Simulation summary

YRuAl2 in Cmcm (on the lattice of YCoAl2) was studied in r2SCAN, where its mean nearest-neighbour (NN) spacing equals 2.576 Å and its mean bond length between the Ru site and its 9 nearest neighbours equals 2.655 Å.

Within PBEsol, copper(II) metavanadate in P-1, No. 2 (+1% uniaxial strain along [001]) is found to have a net magnetic moment μ of 0.11 Bohr magnetons per atom.

BaLaZnNbO6 in P1, No. 1 was studied in RS-DDH, where its computed minimum direct band gap equals 5.236 eV.

Cu6TeSe6 in R-3m, No. 166 was studied in r2SCAN (remark: without LO-TO splitting), where its highest-frequency Γ mode without LO–TO splitting equals 203 cm-1.